bixbyite indium oxide, Si interstitial, charge +4 by HSE06 (partly with r2SCAN force constants) + T-matrix (remark: not checked against measurements; the defect's scattering is probably a little low; a charged defect's resonance can depend on the cell's size) -> lowest resonant phonon-scattering frequency, sharp or broad, from the scattering phase shifts 2.1 THz
indium arsenide, Nb dopant on an In site, charge +1, 1 unpaired electron by r2SCAN + T-matrix (remark: not checked against measurements; the defect's scattering is probably a little low; a charged defect's resonance can depend on the cell's size; leaves out scattering by the defect's spin or reorientation; the host's gap nearly or wholly closes in this functional; sensitive to a small gap between the defect's levels) -> lowest resonant phonon-scattering frequency, sharp or broad, from the scattering phase shifts 1.9 THz